First-principles data

## MgCdZn2S4 (I-42m)
PET-OMAD-S (machine-learned potential) results
remark: without LO-TO splitting
highest phonon wavenumber at q = 0 (without LO–TO splitting): 368 cm-1